Simulation summary

Calculations on Cd4Te3S (space group Pmm2) with r2SCAN+rVV10 and r2SCAN yield an elastic constant (C44) of 19.8 GPa, an elastic constant (C55) of 19.7 GPa and an elastic constant (C66) of 8.4 GPa.